## rearranged form of fluorinated monoclinic HfO2(-111), with F, after adsorbing 6.1 HF per nm², reaction HF(g) → HF(surface, split or whole), 1.31 nm² cell
rev-vdW-DF2//r²SCAN+rVV10 results
remark: not checked against measurements; a rebuilt layer, which a real surface needn't reach
mean ΔE_rxn from zero up to this coverage: -1.10 eV
ΔEr averaged over the coverage interval starting at 4.6 nm⁻² and ending at this coverage: -1.00 eV

## extra Sn atom in organosilicate glass (SiCOH) with one methyl group to three Si, mean of per-cell minimum-energy sites
DD-PBE0 on r²SCAN geometries results
remark: not checked against measurements; the glass is a bond-switching model
(2+/+) charge transition level above the VBM: 4.38 eV
(+/0) charge transition level above the VBM: 5.39 eV

## a-InGaZnO (In:Ga:Zn = 1:3:6), Zn atom (with a share of the trapped electrons; neighbours O at 1.91 and 1.91 Å; nearest metal Ga at 2.45 Å; 1.52 Å from the defect) at an O vacancy (charge 0; the missing O was bonded to 1 Ga and 3 Zn; nearest metals Zn at 1.5 Å, Ga at 1.6 Å, Zn at 2.0 Å, Zn at 2.7 Å and Zn at 3.5 Å)
LAK on r²SCAN geometries results
remark: such values missed their lab check; a learned potential made the glass
C_Q (e²qQ/h) of ⁶⁷Zn: 50.8 MHz
asymmetry parameter of the nuclear quadrupole interaction: 0.30

## amorphous In-Ga-Zn oxide (In:Ga:Zn = 1:4:1), O atom (bonded to 1 In, 1 Ga and 1 Zn; 3.74 Å from the defect) at an O vacancy (charge 0; the missing O was bonded to 1 In and 2 Ga; nearest metals Ga at 1.3 Å, In at 1.9 Å, Ga at 2.0 Å, Zn at 3.3 Å and Ga at 3.4 Å)
r2SCAN meta-GGA results
remark: such values missed their lab check; a learned potential made the glass
¹⁷O quadrupole coupling constant (C_Q): 5.44 MHz
asymmetry parameter of the nuclear quadrupole interaction: 0.66

## θ-alumina in C2/m, F replacing O complexed with Ga replacing Al, charge 0, spin 1/2, on the Al site with 4 O at a mean 1.77 Å and the O site with 3 Al at a mean 1.83 Å, about Cs symmetry, nucleus: O with 3 Al at 1.73 to 1.88 Å, 4.11 Å from the atom with the most spin
HSE06 hybrid DFT results
remark: this charge is never the stable one
spin-up minus spin-down p occupation in the atom's PAW sphere: 0.003 electrons

## Si(001)-2×1 surface without adsorbates, band of the bend of SnH bonded to three Si (2 modes per cell) at the reacting site after the step GeH4(g) → GeH3* + H* (at the two atoms of one dimer (bare Si and bare Sn)), 2.4 nm² surface cell
rev-vdW-DF2 results
remark: not checked against measurements; the product may have lower forms
IIR per cell (E ⊥ surface): 0.6 km/mol

## In diffusion along the coincident-site Cu(111)/Si3N4(0001) heterointerface (β-Si3N4), 9:1 surface unit cells, twist angle 0°, in-plane strain in Si3N4 of -0.3% and -0.3%
RPBE results
remark: the same calculation in r2SCAN missed its lab check; an idealized interface
relative stability of substitutional In (energy above the lowest-energy In state there): 0.00 eV
energy of the In–vacancy complex on Cu sites above the most stable In configuration there: 0.17 eV
relative energy of the In interstitial or interstitialcy, referenced to the most stable In state there: 0.35 eV

## 2H-molybdenum disulfide in P63/mmc, C replacing S complexed with N replacing S, 2H polytype, at the measured lattice, charge -1, C3v symmetry, local vibrational mode: the highest of 4, 2-fold degenerate
r2SCAN meta-GGA results
vibrational frequency in the harmonic approximation: 734 cm⁻¹
harmonic vibrational wavenumber (fewer displacements, as in the comparison of functionals): 736 cm⁻¹
ω_harm (¹²C → ¹³C at the defect's C): 708 cm⁻¹

## V2AlC in P63/mmc, Fe on Al's site
RPBE on r²SCAN geometries results
remark: not checked against measurements
Fe impurity formation energy, referenced to bulk Fe and bulk Al: 0.99 eV

## Al7GaN8 in Cm, Bi replacing Al, ordered alloy, Wyckoff position 4b coordinated by 4 N atoms at 1.89 Å on average, in the growth limit that minimizes the defect formation energy, with Bi and Al chemical potentials of 0 and -2.23 eV referenced to the pure elements
r²SCAN with HSE06 band edges results
remark: the defect may not keep this charge in a larger cell; an unsure finite-size correction; not checked against measurements
formation energy in the -4 charge state with the Fermi level at the valence band maximum: 26.84 eV

## zinc-blende gallium arsenide, Mg replacing Ga complexed with H at an interstitial site, charge -1, spin 1/2, about Cs symmetry, nucleus: Ga with 4 As at 2.46 to 2.57 Å, 4.21 Å from the atom with the most spin
HSE06 hybrid DFT results
remark: this charge is never the stable one; not fully relaxed; the isotropic part lacks core polarization
⁶⁹Ga isotropic hyperfine coupling: 1397 MHz
⁶⁹Ga anisotropic hyperfine parameter b (A∥ = a + 2b): 43.0 MHz

## 4H-silicon carbide in P63mc, Ga replacing Si complexed with O replacing C, 4H polytype, charge 0, spin 1/2, on the hexagonal site of Si and the quasi-cubic site of C, about C1 symmetry, nucleus: Si with 4 C at 1.88 to 1.89 Å, 2.9 Å from the atom with the most spin
HSE06 hybrid DFT results
remark: the isotropic part lacks core polarization
²⁹Si A-tensor principal component of least magnitude: -29.8 MHz
intermediate-magnitude principal value of the ²⁹Si hyperfine tensor: -30.8 MHz
largest-magnitude principal value of the ²⁹Si hyperfine tensor: -34.1 MHz